a-HfSi, melt-quench model
functional: PBEsol
remark: a learned potential made the glass
typical d_NN(Hf–Hf): 3.04 Å
typical distance from Hf to its nearest Si neighbor: 2.64 Å
typical d_NN(Si–Si): 2.46 Å

HfN (Fm-3m), randomly placed Hf vacancies, 2.9 per 100 lattice sites, or 6% of the Hf sites
functional: PBEsol
typical nearest-neighbor distance d(Hf–Hf): 3.10 Å
typical nearest-neighbor distance from Hf to N: 2.20 Å
typical nearest-neighbor distance d(N–N): 3.10 Å